monoclinic HfO2 (P21/c), Lu on Hf's site next to Sn on Hf's site, charge 0, spin 1/2, about C1 symmetry, nucleus: Hf with 7 O at 2.00 to 2.32 Å, 2.15 Å from the atom with the most spin | PBEsol on HSE06 geometries (remark: the isotropic part lacks core polarization) | A_iso(¹⁷⁷Hf): -14.5 MHz | ¹⁷⁷Hf anisotropic hyperfine parameter b (A∥ = a + 2b): 1.53 MHz